Computed values

The non-dissociated basal ⟨a⟩ screw dislocation in hexagonal gallium nitride (GaN) [No. 186] (Burgers vector 1/3⟨11-20⟩, line along ⟨11-20⟩, core structure: shuffle set, in the middle of a six-membered ring, dipole array with cores 16 Å apart) was studied in dielectric-dependent r2SCAN hybrid on r2SCAN geometries (remark: the same calculation in HSE06 missed its lab check), where its highest filled level above the bulk valence band (with a bulk gap of 3.7 eV) equals 0.16 eV and its lowest empty level above the bulk valence band (with a bulk gap of 3.7 eV) equals 3.46 eV.
Within DD-RSH-CAM, the In_{Sc} defect in C-type scandium oxide (Wyckoff 8a site, 6-fold coordinated by O, mean neighbour distance 2.12 Å) (remark: the host's gap may be too wide) is found to have a transition level above valence band (0/-2) of 6.25 eV and a transition level below conduction band (0/-2) of 1.02 eV.
gaseous MgI(NH2) (name: amidoiodomagnesium) was studied in ωB97M-V//ωB97X-D3(BJ), where its change in the cation's energy on relaxing from the neutral's geometry equals -0.28 eV and its change in the anion's energy on relaxing from the neutral's geometry equals -0.51 eV.
Within GGA-PBEsol, Al/F co-substituted rutile TiO₂ (1 Ti-site Al and 1 O-site F per 8 f.u.) (most stable configuration found, (001)-oriented film, -2% in-plane biaxial strain, Cm symmetry) (remark: not checked against measurements) is found to have a calculated band gap of 2.08 eV.
Within transition-state theory on rev-vdW-DF2//r2SCAN+rVV10, the reaction [C2H5S]* + Hf(NMe2)4 → NMe2* + [C2H5S]Hf(NMe2)3 (Hf(NMe2)4 = tetrakis(dimethylamido)hafnium) at a full inhibitor layer of diethyl sulfide (bound by Et2S → C2H5S* + C2H5*; 2.7 per nm²), less one molecule per cell, on bare tungsten(110) (in-plane cell area 1.48 nm², pressure of the gas 10 Pa) (remark: not checked against measurements; from a constrained structure, not a true saddle; the products lie above the transition state; with estimated vibrations) is found to have a log10 of the rate constant of the reaction from the adsorbed state in s⁻¹ (250 °C) of -3.8.
Within ωB97M-V without VV10//ωB97X-D3(BJ), gaseous WOF4 (name: tetrafluorooxotungsten) (remark: not checked against measurements) is found to have a mean static electronic polarizability of 6.35 Å³.
Within GGA-PBEsol, cubic nickel monoaluminide (NiAl) [No. 221] (compressed along the [100] axis, cell otherwise free to relax) (remark: past the first instability in r2SCAN) is found to have a true compressive stress (at 24% compressive strain) of 128.8 GPa, a true compressive stress (at 26% compressive strain) of 156.7 GPa, a true compressive stress (at 28% compressive strain) of 184.8 GPa and a true compressive stress (at 30% compressive strain) of 214.7 GPa.
An O atom (of a hydroxyl; neighbours Ga at 2.05 Å (which has 5 O), In at 2.28 Å (5 O), In at 2.34 Å (6 O); H at 0.991 Å; 0.99 Å from the defect) at interstitial H (charge +1; as a hydroxyl; nearest metals Ga at 2.4 Å, Zn at 2.6 Å, In at 2.6 Å, Ga at 2.7 Å and Zn at 2.9 Å) in amorphous 1:3:2 indium-gallium-zinc oxide was studied in HSE06 on r2SCAN geometries (remark: such values missed their lab check; a learned potential made the glass), where its quadrupole coupling C_Q of ¹⁷O equals 5.05 MHz and its field-gradient asymmetry η equals 0.68.